Simulation summary

Calculations on HfZrTiO$_6$ (I4mm) with r²SCAN yield a calculated energy gap of 1.83 eV. Calculations on Nb$_3$VO$_8$F$_4$ (Pmm2) with evGW0@r2SCAN yield a calculated energy gap of 3.68 eV. Calculations on HfPb (Cmcm) with optB88-vdW yield a calculated energy gap of 0.00 eV. Calculations on CS$_2$ (Pnma) (at a pressure of 2 GPa) with HSE06+D3 yield a calculated energy gap of 3.50 eV. Calculations on ZrCo7 (Fm-3m) with PBEsol yield a calculated energy gap of 0.00 eV. With OFR2, we obtain for CaFeNiSi$_2$ (C2) a calculated energy gap of 0.00 eV. Calculations on SrAu$_4$Sn (F$\bar{4}$3m) with BEEF-vdW yield a calculated energy gap of 0.00 eV. Calculations on PbSeS (P$\bar{4}$m2) with HSE06+D3(BJ) yield a calculated energy gap of 0.00 eV. Calculations on B6As (R-3m) with HSE06@PBE yield a calculated energy gap of 3.42 eV. Experimentally, B6As (R-3m) has a band gap of 3.47 eV. With r²SCAN, we obtain for Hf$_2$Pt$_6$B (Fm$\bar{3}$m) (in the Ti$_2$Pt$_6$B lattice) a calculated energy gap of 0.00 eV. With HISS, we obtain for AgCu2Sb4 (R-3m) a calculated energy gap of 0.00 eV. Calculations on Ga$_5$N$_4$Sb (R3m) (under biaxial strain of -0.5% in the (0001) plane) with rev-vdW-DF2 yield a calculated energy gap of 0.00 eV.